DFT results

NbAlO4 (space group I4_1md), Cd_Al defect, 1 of 6 replaced by PBEsol → energy of substitution 6.91 eV
CuRh2Hf (space group P4/mmm), Hf_Cu⁰ defect, 32 atoms per supercell, pure elements as reference by PBEsol → energy of formation -1.00 eV
ZnCo4Sc (space group F-43m), Mg_Zn defect, 1 of 4 replaced by r²SCAN → a-axis lattice constant 6.789 Å, avg. dopant–NN distance (16 neighbors) 2.871 Å, change in average atomic volume 1.132 %
(110) Ni3CoFe surface (space group I4mm), 5.2-Å-thick slab by PBEsol → magnetic moment per atom 1.33 μ_B/atom